Calculations on a surface Si atom (bonded to 2 O and C, and to F of the adsorbate; 0.4 Å below the adsorbate-free surface's top heavy atom) beside reacted XeF2 (split into Xe (with no bond to the surface), CH3F (with CH3 from the slab, with no bond to the surface) and F (on Si)) on a-SiO2 with CH3 bonded to surface Si at 4.1 groups/nm² (adsorbed at a surface density of 0.69 × 10¹⁴ per cm²) with r2SCAN on r2SCAN+rVV10 geometries (remark: one small patch, and a learned potential made the glass; other products may be lower) yield a Bader charge of Si (ground state) of 3.12 e and a Bader charge of Si (with the core hole, counting its charge) of 3.04 e.